Simulation summary

Within r2SCAN+rVV10, a Pb(100)/CuCl(100) junction (remark: this method failed a lab check: work of separation) is found to have a work of separation per unit area of 0.494 J/m².